Simulation summary

PBEsol on HSE06 geometries predicts that the calcium–germanium complex (Ca_Y–Ge_Y) in cubic Y2O3 (#206) (charge +1, spin 1/2, on the Y site with 6 O at a mean 2.28 Å and the Y site with 6 O at a mean 2.28 Å, about C1 symmetry, nucleus: Y with 6 O at 2.19 to 2.43 Å, 2.29 Å from the atom with the most spin) (remark: the isotropic part lacks core polarization) has a ⁸⁹Y Fermi contact coupling a_iso of 5.27 MHz and an anisotropic ⁸⁹Y hyperfine parameter b (A∥ = a + 2b) of 0.09 MHz.